| compound | system | method | remark | result |
|---|---|---|---|---|
| α-cristobalite SiO₂(101) surface with 4.9 single silanol groups per nm² | band of the O-H stretch of OH bonded to Hf and Zr (one mode per cell) at the reacting site after the step Zr-O-H* + Hf(NMe2)4 → Zr-O-Hf(NMe2)3* + HNMe2 (earlier: ZrCl4 binds at O-H and loses Cl as HCl, then H2O replaces the grafted group's Cl with OH, releasing HCl (three times)), in-plane cell area of 1.6 nm² | r²SCAN+rVV10 | the product may have lower forms | mean length of the stretching bonds 0.960 Å; Cartesian force constant between the bond's two atoms (along the bond) 50.2 eV/Å² |
| β-Si3N4(0001) with 6.0 NH2 and 6.0 NH per nm² | band of the antisymmetric N-H stretch of weakly hydrogen-bonded NH2 bonded to Si (one mode per cell) at the reacting site after the step N-H* + RuCp2 → N-Ru(C5H5)* + CpH, 1.5 nm² cell | DFT-PBEsol | the product may have lower forms | mean length of the stretching bonds 1.022 Å |